* Ga1 Sb1 (space group F4̄3m), vacant Ga site at the Ga-core 90° Shockley partial dislocation, Burgers vector 1/6⟨112⟩, line along ⟨110⟩, glide plane (111), core structure: glide set, with the double-period reconstruction, one defect per 17.3 Å of line: r²SCAN distance of its best site from the core's centre (charge +1) 0.9 Å, excess Voronoi volume of its best site in the clean core (charge +1) -4.4 %
* Ir (space group Fm3̄m), hafnium replacing iridium at the 60-degree (1/2)⟨110⟩ dislocation, b = 1/2⟨110⟩, ξ ∥ ⟨110⟩, (111) glide plane, defect repeated periodically every 8.1 Å along the line: GGA-PBEsol distance of its best site from the core's centre 3.6 Å